Simulation summary

Compound; Space group; Case; Method; Remark; M_tot per cell [μ_B]; max. atomic spin moment m_s [μ_B]
AsP; -; Ge substituting for As in a sheet, 12.5% Ge; SOGGA; -; 1; 0.213
K2Mo2O7; P-1; F_O center (site 3 of 7), substituted fraction x = 1/28; LDA; -; 1; 0.871
wolframite-type MgWO4; P2/c; vanadium substitutional on Mg, substituted fraction x = 1/4; PBEsol; -; 3; 2.089
beta-Al2TiO5; Cmcm; Zn_Ti center, substituted fraction x = 1/6; PBEsol; doubtful: the moment doesn't fit the electron count, so bands are partly filled on this k-mesh; 0.887; 0.145